{"compound": "trigonal RbLiSnCl6(11-20) slab", "space_group": "P312", "system": "13.0 Å film", "method": "SevenNet-0 (machine-learned potential)", "surface energy [J m-2]": 0.17}